| crystal | space group | functional | density of states within about 0.4 eV of the Fermi level [states/eV per atom] |
|---|---|---|---|
| Y$_8$AlSb$_3$Te$_4$ | R$\bar{3}$m | GGA-PBEsol | 0.366 |